Calculated properties

La₁₇Sc₁₅O₄₈ [P1̄] / r²SCAN / theoretical density 5.81 g/cm3 / energy relative to competing phases 18 meV per atom
CuGe₂P₃ [Imm2] / HSE06 / ΔE_f -0.13 eV/atom
In₂Se₃ [Cm] / HSE06 / calculated electronic band gap 1.25 eV [lab value: In2Se3 (phase not stated): band gap 1.3 eV (indirect, bulk)]
SiBr₂ [Pnma] / r²SCAN+rVV10 / theoretical density 3.37 g/cm3 / energy relative to competing phases 36 meV per atom / atomisation energy per atom 3.30 eV/atom
Ca2WO2N2 [Imma] / HSE06 / calculated electronic band gap 3.46 eV
Hg3SiO2F6 [P-3m1] / r²SCAN+D4 / theoretical density 6.64 g/cm3 / energy relative to competing phases 50 meV per atom
Na₂MgSiS₄ [C2] / r²SCAN+rVV10 / ΔE_f -1.29 eV/atom
LaCu₆O [Cmcm] / r²SCAN+rVV10 / ΔE_f -0.68 eV/atom
Tl₂BaSrF₆ [P4mm] / HSE06 / ΔE_f -3.13 eV/atom
CaCuH₃ [Pm3̄m] / PBEsol / V/N 9.1 Å³/atom
BaAsS₃ [P2₁/c] / DD-r²SCANH with spin-orbit coupling / E_g^dir − E_g (DD-r2SCANH) 0.09 eV
LiInCl4 [P2/c] / HSE06 / calculated electronic band gap 4.43 eV
Sc₂TiPt₃ [Immm] / r²SCAN / magnetization M 0.00 μ_B/atom
α-W2C [P-3m1] / r²SCAN / ΔE_f 0.07 eV/atom [lab value: formation enthalpy -26.4 kJ/mol (298 K)]
CuInSi₂P₄ [I4̄] / HSE06 / calculated electronic band gap 1.67 eV
Si₂O₃ [R3̄c] / HSE06 / static k value 4.7